Calculated properties

gas-phase ion-pair formation e⁻ + Si(NMe2)2(OMe) → Si(NMe2)2⁺ + OCH3⁻ + e⁻ / CCSD(T)//ωB97X-D3(BJ) (remark: not checked against measurements) / thermochemical threshold energy at 0 K 8.90 eV